{"compound": "4H-SiC (P63mc) with Mn on 6.25% of the Si sites (3.0×10²¹ cm⁻³)", "system": "periodic array of neutral dopants, site beside 4 C (quasi-cubic), at the undoped r2SCAN lattice, site symmetry 3m, no spin-orbit coupling", "method": "TASK on r²SCAN geometries", "remark": "not checked against measurements; another form is close in energy, and other methods may prefer it", "calculated average energy of the second-lowest in-gap majority-spin Mn d state, referenced to the valence band maximum [eV]": 1.93, "calculated bottom of the second-lowest majority-spin Mn d level in the gap (above the valence band edge) [eV]": 1.67, "calculated top of the second-lowest majority-spin Mn d level in the gap (above the valence band edge) [eV]": 2.22, "filling of the second-lowest majority-spin Mn d level in the gap [%]": 0.0, "share on Mn of the second-lowest majority-spin Mn d level in the gap [%]": 42}